Computed values

* trigonal Co3PtN (space group P3m1, trigonal): r2SCAN volume 10.9 Å^3/atom